{"formula": "Ga8Te3Se3S2", "sg": "Cm", "case": "neutral V_S center (site 1 of 2), relative to the pure elements, supercell of 32 atoms", "xc": "rVV10", "formation energy [eV]": 2.89}
{"formula": "NbWS2Te2", "case": "neutral V_W center in a sheet, relative to the pure elements, supercell of 36 atoms", "xc": "SOGGA", "remark": "doubtful: it includes the strain energy of another functional's geometry", "formation energy [eV]": 3.55}
{"formula": "Zr2Co2Al", "sg": "Immm", "case": "neutral V_Zr center, relative to the pure elements, supercell of 30 atoms", "xc": "r2SCAN+rVV10+SOC", "remark": "doubtful: it includes the strain energy of another functional's geometry", "formation energy [eV]": 3.66}
{"formula": "scandium oxyfluoride", "sg": "Fddd", "case": "neutral V_O center, relative to the pure elements, supercell of 48 atoms", "xc": "r2SCAN+D3(BJ)-ATM", "formation energy [eV]": 7.07}
{"formula": "CaCuSb", "sg": "P6_3/mmc", "case": "neutral H_i center, relative to the pure elements, supercell of 24 atoms", "xc": "mBEEF", "remark": "doubtful: it includes the strain energy of another functional's geometry", "formation energy [eV]": 0.54}
{"formula": "CaLaCuSe2Te", "sg": "Cmcm", "case": "neutral Cu-on-Te antisite, 36-atom cell, from the pure elements", "xc": "r2SCAN", "formation energy [eV]": 4.22}
{"formula": "Co4Ni3Ag", "sg": "P2/m", "case": "neutral Ni_Ag center, relative to the pure elements, supercell of 32 atoms", "xc": "PBEsol", "formation energy [eV]": -1.21}
{"formula": "AgGa3Al", "sg": "P6_3mc", "case": "neutral V_Ag center, relative to the pure elements, supercell of 40 atoms", "xc": "mBEEF", "remark": "doubtful: it includes the strain energy of another functional's geometry", "formation energy [eV]": 0.41}
{"formula": "Ga3AlAs2Sb2", "sg": "C2", "case": "neutral V_As center (next to 2 Al and 2 Ga), relative to the pure elements, supercell of 48 atoms", "xc": "HSE06", "remark": "doubtful", "formation energy [eV]": 3.91}
{"formula": "Cs2AuBi", "sg": "Cmcm", "case": "neutral V_Bi center, relative to the pure elements, supercell of 32 atoms", "xc": "PBEsol", "remark": "doubtful", "formation energy [eV]": 2.09}
{"formula": "ZnGaAlSe3Te", "sg": "P1", "case": "neutral Se vacancy (site 1 of 3), 35-atom cell, from the pure elements", "xc": "LDA", "remark": "doubtful: it includes the strain energy of another functional's geometry", "formation energy [eV]": 3.02}
{"formula": "Y6ZnGeN8", "sg": "P-42m", "case": "neutral V_N center (next to 3 Y and 1 Zn), relative to the pure elements, supercell of 32 atoms", "xc": "PBEsol", "formation energy [eV]": 2.18}
{"formula": "Y2Pt4Al3Ge", "sg": "P-4m2", "case": "neutral Y vacancy, 30-atom cell, from the pure elements", "xc": "SevenNet-0 (machine-learned potential)", "formation energy [eV]": 3.40}
{"formula": "InGeGaTe3", "sg": "P3m1", "case": "neutral V_Te center (next to 3 Ga and 3 In), relative to the pure elements, supercell of 24 atoms", "xc": "r2SCAN", "remark": "doubtful", "formation energy [eV]": 1.48}
{"formula": "InTe", "sg": "Fm-3m", "case": "neutral Te vacancy, 32-atom cell, In-rich", "xc": "MACE-MPA-0 (machine-learned potential)", "formation energy [eV]": 0.53}
{"formula": "TiTaSb", "sg": "I4/mmm", "case": "neutral Ti vacancy, 30-atom cell, from the pure elements", "xc": "HSE06", "remark": "doubtful: it includes the strain energy of another functional's geometry", "formation energy [eV]": 1.39}
{"formula": "Fe2Pt", "sg": "Pnma", "case": "neutral B_i center, Fe-rich environment, 24 atoms per supercell", "xc": "PBEsol", "formation energy [eV]": -0.03}
{"formula": "BaP2O4H4", "sg": "Ccce", "case": "neutral V_H center, relative to the pure elements, supercell of 44 atoms", "xc": "BEEF-vdW", "remark": "doubtful: it includes the strain energy of another functional's geometry", "formation energy [eV]": 1.33}
{"formula": "Ru4FeAl5", "sg": "P4/mmm", "case": "neutral Al-on-Ru antisite (8-fold site), 40-atom cell, from the pure elements", "xc": "r2SCAN+rVV10", "remark": "doubtful: it includes the strain energy of another functional's geometry", "formation energy [eV]": -0.32}
{"formula": "LiScNiSi", "sg": "F-43m", "case": "neutral Li-on-Si antisite, 32-atom cell, from the pure elements", "xc": "vdW-DF2", "formation energy [eV]": 2.18}
{"formula": "MoGeO4", "sg": "I41md", "case": "neutral Mo vacancy, 24-atom cell, from the pure elements", "xc": "HSE06", "remark": "doubtful: it includes the strain energy of another functional's geometry", "formation energy [eV]": 5.46}
{"formula": "AcCuTeO6", "sg": "P312", "case": "neutral V_O center, relative to the pure elements, supercell of 27 atoms", "xc": "SevenNet-0 (machine-learned potential)", "formation energy [eV]": 1.31}
{"formula": "Pb5CdS3Se3", "sg": "Pmm2", "case": "neutral V_Pb center (site 4 of 5), relative to the pure elements, supercell of 24 atoms", "xc": "vdW-DF3-opt2", "formation energy [eV]": 2.41}
{"formula": "WMo2Ru3", "sg": "P-6m2", "case": "neutral V_Mo center, relative to the pure elements, supercell of 54 atoms", "xc": "r2SCAN", "formation energy [eV]": 2.49}
{"formula": "ZrInSb2", "sg": "Amm2", "case": "neutral H_i center, relative to the pure elements, supercell of 24 atoms", "xc": "MS-PBEl", "remark": "doubtful: it includes the strain energy of another functional's geometry", "formation energy [eV]": 0.76}
{"formula": "Cr3Mn3O8", "sg": "C2/m", "case": "neutral V_Mn center (4-fold site), relative to the pure elements, supercell of 28 atoms", "xc": "r2SCAN+rVV10", "remark": "not the ground state; doubtful: it includes the strain energy of another functional's geometry", "formation energy [eV]": 3.20}
{"formula": "Sc2Ga2GeO8", "sg": "C2/m", "case": "neutral V_O center (next to 3 Ga and 1 Sc), relative to the pure elements, supercell of 26 atoms", "xc": "LDA", "remark": "doubtful: it includes the strain energy of another functional's geometry", "formation energy [eV]": 5.27}
{"formula": "In3PAsSb", "sg": "Pm", "case": "neutral P_As center (site 2 of 2), relative to the pure elements, supercell of 24 atoms", "xc": "r2SCAN", "formation energy [eV]": 0.15}
{"formula": "ScGeNbO6", "sg": "P4_2nm", "case": "neutral Ge_Nb center, relative to the pure elements, supercell of 36 atoms", "xc": "r2SCAN", "formation energy [eV]": 6.22}
{"formula": "Ca4AuGa3", "sg": "Pmm2", "case": "neutral V_Ca center (next to 4 Au and 3 Ga), relative to the pure elements, supercell of 32 atoms", "xc": "r2SCAN", "formation energy [eV]": 1.86}
{"formula": "CdZn4S2Te3", "sg": "Cm", "case": "neutral V_Zn center (site 1 of 4), relative to the pure elements, supercell of 30 atoms", "xc": "r2SCAN+D3(BJ)", "formation energy [eV]": 2.79}
{"formula": "HfCrPt6", "sg": "P4/mmm", "case": "neutral Cr_Pt center (next to 4 Hf and 8 Pt), relative to the pure elements, supercell of 32 atoms", "xc": "r2SCAN", "formation energy [eV]": 0.86}